Simulation summary

CuLa<sub>2</sub>S<sub>5</sub>Sb (space group Ima2)
functional: DFT (r2SCAN)
high-frequency dielectric constant ε<sub>∞</sub>: 9.72
refractive index (RI): 3.12
double refraction: 0.144
sub-bandgap reflectance: 0.265
electronic dipole polarizability: 34.6 Å³ per formula unit
maximum polar LO phonon wavenumber: 354 cm^-1